First-principles data

revPBE run on delta-MoN [P63mc] finished: density of states N(E) averaged over approximately EF ± 0.4 eV = 0.397 states/eV per atom